Q: What does DFT-r2SCAN give for Y5Ni2Si in I4/mcm?
A: The average partial charge on yttrium by Bader partitioning is 1.33 e, the average partial charge on nickel by Bader partitioning is -2.01 e and the average partial charge on silicon by Bader partitioning is -2.48 e.